Computed values

According to DFT-r2SCAN, orthorhombic Mo2Nb (space group Fmmm, no. 69) has an average net Bader charge per Nb atom of 0.38 e and an average net Bader charge per Mo atom of -0.19 e.

According to DFT-r2SCAN, orthorhombic Eu5B3O9Cl (space group C2221, no. 20) has an average net Bader charge per Eu atom of 1.61 e, an average net Bader charge per B atom of 2.39 e, an average net Bader charge per O atom of -1.60 e and an average net Bader charge per Cl atom of -0.83 e.

At the DFT-r2SCAN level, orthorhombic AgPd3B (space group Amm2, no. 38) shows an average net Bader charge per Pd atom of -0.18 e, an average net Bader charge per Ag atom of 0.17 e and an average net Bader charge per B atom of 0.37 e.

At the DFT-r2SCAN level, hexagonal SnFe3Nb2 (space group P63/mmc, no. 194) shows an average net Bader charge per Nb atom of 0.76 e, an average net Bader charge per Fe atom of -0.30 e and an average net Bader charge per Sn atom of -0.62 e.

At the r2SCAN+rVV10 level, monoclinic SnLa4As2S (space group P2/m, no. 10) shows an average net Bader charge per La atom of 1.61 e, an average net Bader charge per Sn atom of -1.60 e, an average net Bader charge per As atom of -1.70 e and an average net Bader charge per S atom of -1.44 e.

According to DFT-r2SCAN, orthorhombic Sc3CSb (space group Cmcm, no. 63) has an average net Bader charge per Sc atom of 1.45 e, an average net Bader charge per C atom of -2.37 e and an average net Bader charge per Sb atom of -1.83 e.

At the DFT-r2SCAN level, Mg14ZnBi (space group P-6m2) shows an average net Bader charge per Zn atom of -2.58 e and an average net Bader charge per Bi atom of -2.59 e.

According to r2SCAN+U, monoclinic MgTiO4B (space group P21/c, no. 14) has an average net Bader charge per Mg atom of 1.77 e, an average net Bader charge per Ti atom of 2.05 e, an average net Bader charge per B atom of 2.41 e and an average net Bader charge per O atom of -1.56 e.